We ran r2SCAN on VPd₉Cu₂ (space group P4/mmm) and found that its resistivity times mean free path along worst axis is 18.7 ×10⁻¹⁶ Ω m².
We ran r2SCAN on Mg₆CuAg₅ (space group Cmmm) and found that its resistivity times mean free path along worst axis is 10.7 ×10⁻¹⁶ Ω m².
When Zr2SnN (space group R-3m) is calculated with r2SCAN, the resistivity times mean free path along worst axis is 18.8 ×10⁻¹⁶ Ω m².
When Ba3LaPt2O9 (space group C2/c) is calculated with r2SCAN, the resistivity times mean free path along worst axis is 210 ×10⁻¹⁶ Ω m² and the spin polarisation of current is -95 %.
When CaCo2Ga (space group Pmma) is calculated with r2SCAN, the resistivity times mean free path along worst axis is 23.0 ×10⁻¹⁶ Ω m² and the spin polarisation of current is 60 %.
When Li₃Pu₃TaS₈ (space group R-3m) is calculated with r2SCAN, the resistivity times mean free path along worst axis is 382 ×10⁻¹⁶ Ω m² and the spin polarisation of current is 100 %.
When WRu₃ (space group I4/mmm) is calculated with r2SCAN, the resistivity times mean free path along worst axis is 7.55 ×10⁻¹⁶ Ω m².
We ran r2SCAN on Mg3Pt5 (space group Cmmm) and found that its resistivity times mean free path along worst axis is 13.7 ×10⁻¹⁶ Ω m².